## PdPtBe (P4/mmm), element: Pd
DFT-r2SCAN results
average Pd 3d5/2 screening shift: 0.44 eV

## YAgSn (P6₃mc, no. 186)
r2SCAN, from the optical spectrum results
Drude plasma energy ħω_p: 1.81 eV

## RhPt4SnP (P4/mmm)
isotropic Eliashberg theory in PBEsol results
isotropic Eliashberg T_c: 0.0 K

## orthorhombic CsAgCl₂
DFT-r2SCAN results
electron effective mass m*: 0.43 mₑ

## CsZnPS₄ (I222, no. 23)
r2SCAN+rVV10 results
V/N: 29.2 A^3/atom

## TlTaCl₆ (C2/c, no. 15)
r2SCAN+rVV10 results
ρ: 4.81 g/cm³
E_hull (compound itself excluded from the hull): -53 meV/atom
E_coh: 3.92 eV/atom

## Ca₃GeN (Pm3̄m, no. 221)
isotropic Eliashberg theory in PBEsol results
isotropic Eliashberg T_c: 0.4 K

## Li₂BiSe₂Br (R3m, no. 160)
DFT-r2SCAN results
formation energy from the elements: -1.12 eV/atom